Simulation summary

With B3LYP-D4/C-PCM with 12 explicit outer waters, we obtain for the aqueous [Co(C4H4O5)(H2O)3] complex (octahedral, quartet, ligand bound by 1 alcohol OH and 2 carboxyl O, protonated at coordinated alcohol O; ligand, in any protonation state: L-malate) a mean cobalt–carboxyl oxygen bond length of 2.080 Å, a mean bond length from Co to the ligand's alcohol OH of 2.138 Å, a mean bond length ⟨Co–Ow⟩ of 2.151 Å, a number of hydrogen bonds accepted from the solute by outer-shell water molecules of 7 and a number of hydrogen bonds donated to the solute by outer-shell water molecules of 7.